Q: What does SG4 give for In6PSb5 (C2/m) (remark: doubtful: it includes the strain energy of another functional's geometry)?
A: The ΔHf is 0.03 eV per atom.

Task: estimate the DFT-r2SCAN result for orthorhombic HfTiS4 (Imma).
Answer: density 4.596 g/cm3, avg. NN distance rNN 2.460 Å, a-axis lattice constant 6.998 Å, lattice constant b 7.272 Å, cell length c 10.07 Å and average bond length from Ti to its 6 closest atoms 2.446 Å

Task: estimate the DFT-r2SCAN result for Ba2Pt4Ga3Sb (C222).
Answer: density of states within about 0.4 eV of the Fermi energy 0.388 states/eV per atom

Q: What does DFT-HSE06 give for the (1 0 0) tetragonal CaPtCuGa2 surface (I-4m2) (6.2 Å thick film)?
A: The density of states within about 0.2 eV of the Fermi energy is 0.393 states/eV per atom.

Task: estimate the DFT-HSE06 result for Au3Cu2Ge (P4/mmm).
Answer: density of states within about 0.2 eV of the Fermi energy 0.270 states/eV per atom

Q: What does vdW-DF3-opt1 give for Cl substituting for Se (site 2 of 5) in Cd5ZnSe5Te (P1) (1 in 10)?
A: The theoretical widest gap in the density of states around EF is 0.424 eV and the theoretical electronic gap between occupied and empty levels is 0.000 eV.

Q: What does DFT-HSE06 give for tetragonal AuIn2 (I4/mcm) (remark: doubtful)?
A: The density of states within about 0.4 eV of the Fermi energy is 0.287 states/eV per atom.

Q: What does r2SCAN+SOC give for the (1 1 0) tetragonal Ti4NbRu5 surface (P4/mmm) (6.5 Å thick film) (remark: doubtful: it includes the strain energy of another functional's geometry)?
A: The surface formation energy is 2.68 J m⁻².